First-principles data

| Compound | Symmetry | Functional | ρ_calc [g/cc] | E_compound − E_competing phases [meV per atom] |
|---|---|---|---|---|
| P4O4S6 | P-421c | r2SCAN+D4 | 2.22 | 147 |